Rb2BaSnSe4 [I-42m] | r2SCAN+rVV10 shifted to the HSE06 gap | RI (long-wavelength limit) 2.25 | ε_inf 5.07 | refractive index n (λ = 589 nm) 2.41 | long-wavelength birefringence 0.064 | optical birefringence at 589 nm 0.074 | Abbe no. 8.2
PuRbTe2 [No. 166] | r2SCAN+rVV10 shifted to the HSE06 gap | RI (long-wavelength limit) 2.39 | ε_inf 5.72 | refractive index n (λ = 589 nm) 2.75 | long-wavelength birefringence 0.260 | optical birefringence at 589 nm 0.588 | lowest photon energy with direct absorption coefficient α_dir ≥ 1 μm⁻¹ 2.13 eV
K2LiRuF6 [I4/mmm] | r2SCAN shifted to the HSE06 gap | RI (long-wavelength limit) 1.54 | ε_inf 2.38 | refractive index n (λ = 589 nm) 1.56 | long-wavelength birefringence 0.020 | optical birefringence at 589 nm 0.022 | lowest photon energy with direct absorption coefficient α_dir ≥ 1 μm⁻¹ 4.06 eV
C11H12ClN [No. 4] | r2SCAN+rVV10 shifted to the HSE06 gap | RI (long-wavelength limit) 1.83 | ε_inf 3.34 | refractive index n (λ = 589 nm) 1.89 | long-wavelength birefringence 0.276 | optical birefringence at 589 nm 0.328 | Abbe no. 16
Sr6Mn5O15 [R32] | r2SCAN+U shifted to the HSE06 gap | RI (long-wavelength limit) 2.11 | ε_inf 4.47 | refractive index n (λ = 589 nm) 2.20 | long-wavelength birefringence 0.172 | optical birefringence at 589 nm 0.213 | lowest photon energy with direct absorption coefficient α_dir ≥ 1 μm⁻¹ 2.70 eV
iron(III) phosphate [No. 20] | r2SCAN+U shifted to the HSE06 gap | RI (long-wavelength limit) 1.64 | ε_inf 2.71 | refractive index n (λ = 589 nm) 1.68 | long-wavelength birefringence 0.015 | optical birefringence at 589 nm 0.016 | Abbe no. 23 [lab value: FePO4 (heterosite, Pnma): refractive index = 1.91 (at 589 nm, greatest principal value, natural mineral, may contain Mn)]
Cl4CoLi2 [No. 10] | r2SCAN+U shifted to the HSE06 gap | RI (long-wavelength limit) 1.76 | ε_inf 3.09 | refractive index n (λ = 589 nm) 1.78 | long-wavelength birefringence 0.025 | optical birefringence at 589 nm 0.027 | Abbe no. 43
HfO6PdSr2 [No. 225] | r2SCAN shifted to the HSE06 gap | RI (long-wavelength limit) 2.23 | ε_inf 4.99 | refractive index n (λ = 589 nm) 2.33 | Abbe no. 17 | lowest photon energy with direct absorption coefficient α_dir ≥ 1 μm⁻¹ 3.42 eV | calculated blueshift of the absorption onset from the bandgap 0.19 eV
CsAgVBr6 [C2] | r2SCAN+U+rVV10 shifted to the HSE06 gap | RI (long-wavelength limit) 2.09 | ε_inf 4.35 | refractive index n (λ = 589 nm) 2.51 | long-wavelength birefringence 0.404 | optical birefringence at 589 nm 1.729 | lowest photon energy with direct absorption coefficient α_dir ≥ 1 μm⁻¹ 1.27 eV
In5RbS8 [No. 12] | r2SCAN shifted to the HSE06 gap | RI (long-wavelength limit) 2.50 | ε_inf 6.23 | refractive index n (λ = 589 nm) 2.69 | long-wavelength birefringence 0.038 | optical birefringence at 589 nm 0.059 | lowest photon energy with direct absorption coefficient α_dir ≥ 1 μm⁻¹ 2.70 eV
AgHg2I [No. 160] | r2SCAN+rVV10 shifted to the HSE06 gap | RI (long-wavelength limit) 3.00 | ε_inf 8.98 | refractive index n (λ = 589 nm) 3.04 | long-wavelength birefringence 0.097 | optical birefringence at 589 nm 0.106 | lowest photon energy with direct absorption coefficient α_dir ≥ 1 μm⁻¹ 0.85 eV
Cs2F4RbTl [No. 10] | r2SCAN shifted to the HSE06 gap with spin–orbit coupling | RI (long-wavelength limit) 1.63 | ε_inf 2.65 | refractive index n (λ = 589 nm) 1.65 | long-wavelength birefringence 0.005 | optical birefringence at 589 nm 0.007 | Abbe no. 37
LiPaS4Sn [No. 74] | r2SCAN+rVV10 shifted to the HSE06 gap | RI (long-wavelength limit) 2.61 | ε_inf 6.84 | refractive index n (λ = 589 nm) 2.98 | long-wavelength birefringence 0.206 | optical birefringence at 589 nm 0.446 | lowest photon energy with direct absorption coefficient α_dir ≥ 1 μm⁻¹ 1.80 eV
RbCu2TaSe4 [Ama2] | r2SCAN+rVV10 shifted to the HSE06 gap | RI (long-wavelength limit) 2.45 | ε_inf 6.02 | refractive index n (λ = 589 nm) 2.67 | long-wavelength birefringence 0.088 | optical birefringence at 589 nm 0.108 | lowest photon energy with direct absorption coefficient α_dir ≥ 1 μm⁻¹ 2.79 eV
PrCOB [No. 8] | r2SCAN shifted to the HSE06 gap | RI (long-wavelength limit) 1.72 | ε_inf 2.96 | refractive index n (λ = 589 nm) 1.74 | long-wavelength birefringence 0.028 | optical birefringence at 589 nm 0.029 | Abbe no. 56
CsLuMnO3 [No. 63] | r2SCAN+U shifted to the HSE06 gap | RI (long-wavelength limit) 1.88 | ε_inf 3.55 | refractive index n (λ = 589 nm) 1.93 | long-wavelength birefringence 0.067 | optical birefringence at 589 nm 0.076 | Abbe no. 24
AgBaCa2F8 [No. 2] | r2SCAN shifted to the HSE06 gap | RI (long-wavelength limit) 1.56 | ε_inf 2.42 | refractive index n (λ = 589 nm) 1.58 | long-wavelength birefringence 0.118 | optical birefringence at 589 nm 0.143 | Abbe no. 30
F8Na2SrU [No. 119] | r2SCAN+U shifted to the HSE06 gap | RI (long-wavelength limit) 1.48 | ε_inf 2.20 | refractive index n (λ = 589 nm) 1.49 | long-wavelength birefringence 0.013 | optical birefringence at 589 nm 0.015 | Abbe no. 76
Br5Cs3I2Sn2 [No. 139] | r2SCAN+rVV10 shifted to the HSE06 gap | RI (long-wavelength limit) 2.27 | ε_inf 5.16 | refractive index n (λ = 589 nm) 2.55 | long-wavelength birefringence 0.149 | optical birefringence at 589 nm 0.043 | lowest photon energy with direct absorption coefficient α_dir ≥ 1 μm⁻¹ 1.33 eV
O12Sr3Ti5 [No. 15] | r2SCAN+U shifted to the HSE06 gap | RI (long-wavelength limit) 2.02 | ε_inf 4.07 | refractive index n (λ = 589 nm) 2.11 | lowest photon energy with direct absorption coefficient α_dir ≥ 1 μm⁻¹ 2.51 eV | calculated blueshift of the absorption onset from the bandgap 0.13 eV | lowest photon energy with direct absorption coefficient α_dir ≥ 10 μm⁻¹ 5.64 eV
La2MgO6Pt [No. 14] | r2SCAN shifted to the HSE06 gap | RI (long-wavelength limit) 2.17 | ε_inf 4.72 | refractive index n (λ = 589 nm) 2.23 | long-wavelength birefringence 0.023 | optical birefringence at 589 nm 0.025 | Abbe no. 30
Na2O4Os [No. 189] | r2SCAN shifted to the HSE06 gap | RI (long-wavelength limit) 2.23 | ε_inf 4.96 | refractive index n (λ = 589 nm) 2.34 | long-wavelength birefringence 0.024 | optical birefringence at 589 nm 0.205 | lowest photon energy with direct absorption coefficient α_dir ≥ 1 μm⁻¹ 1.94 eV
Fr2KInF6 [Fm-3m] | r2SCAN shifted to the HSE06 gap with spin–orbit coupling | RI (long-wavelength limit) 1.53 | ε_inf 2.33 | refractive index n (λ = 589 nm) 1.54 | Abbe no. 80 | lowest photon energy with direct absorption coefficient α_dir ≥ 1 μm⁻¹ 7.52 eV | calculated blueshift of the absorption onset from the bandgap 0.11 eV
K3Pm2Se6Tm [No. 12] | r2SCAN+rVV10 shifted to the HSE06 gap | RI (long-wavelength limit) 2.29 | ε_inf 5.23 | refractive index n (λ = 589 nm) 2.44 | long-wavelength birefringence 0.134 | optical birefringence at 589 nm 0.186 | Abbe no. 11
AlCo5O8 [No. 166] | r2SCAN+U shifted to the HSE06 gap | RI (long-wavelength limit) 2.26 | ε_inf 5.12 | refractive index n (λ = 589 nm) 2.38 | long-wavelength birefringence 0.020 | optical birefringence at 589 nm 0.015 | Abbe no. 14
Br7Cs2KSn2 [No. 139] | r2SCAN+rVV10 shifted to the HSE06 gap | RI (long-wavelength limit) 2.22 | ε_inf 4.91 | refractive index n (λ = 589 nm) 2.46 | long-wavelength birefringence 0.249 | optical birefringence at 589 nm 0.270 | lowest photon energy with direct absorption coefficient α_dir ≥ 1 μm⁻¹ 1.36 eV
LiVSeS [P63mc] | r2SCAN shifted to the HSE06 gap | RI (long-wavelength limit) 3.29 | ε_inf 10.8 | refractive index n (λ = 589 nm) 2.86 | long-wavelength birefringence 0.929 | optical birefringence at 589 nm 0.421 | lowest photon energy with direct absorption coefficient α_dir ≥ 1 μm⁻¹ 1.56 eV
BeF6InV [No. 1] | r2SCAN+U+rVV10 shifted to the HSE06 gap | RI (long-wavelength limit) 1.64 | ε_inf 2.69 | refractive index n (λ = 589 nm) 1.68 | long-wavelength birefringence 0.083 | optical birefringence at 589 nm 0.117 | Abbe no. 17
CdCl4Ga [No. 2] | r2SCAN+rVV10 shifted to the HSE06 gap | RI (long-wavelength limit) 1.86 | ε_inf 3.45 | refractive index n (λ = 589 nm) 1.91 | long-wavelength birefringence 0.099 | optical birefringence at 589 nm 0.135 | Abbe no. 21
As2BiHoO8 [No. 119] | r2SCAN shifted to the HSE06 gap | RI (long-wavelength limit) 1.94 | ε_inf 3.75 | refractive index n (λ = 589 nm) 1.97 | long-wavelength birefringence 0.077 | optical birefringence at 589 nm 0.075 | Abbe no. 34
KCuAsO4 [I-4] | r2SCAN shifted to the HSE06 gap | RI (long-wavelength limit) 1.68 | ε_inf 2.83 | refractive index n (λ = 589 nm) 1.72 | long-wavelength birefringence 0.079 | optical birefringence at 589 nm 0.088 | Abbe no. 23
F6FeTi [No. 5] | r2SCAN+U shifted to the HSE06 gap | RI (long-wavelength limit) 1.67 | ε_inf 2.79 | refractive index n (λ = 589 nm) 1.83 | long-wavelength birefringence 0.037 | optical birefringence at 589 nm 0.088 | lowest photon energy with direct absorption coefficient α_dir ≥ 1 μm⁻¹ 2.32 eV